compound & case & functional & remark & initial-state O 1s core-level binding energy shift relative to the O average in the defect-free film [eV] \\
\hline
a-InGaZnO (In:Ga:Zn = 5:1:6) & O atom (neighbours Zn at 1.94 Å (which has 4 O), Zn at 2.08 Å (5 O), In at 2.12 Å (6 O)), defect-free, quenched sample 7 & r2SCAN & not checked against measurements; a learned potential made the glass & -0.41 \\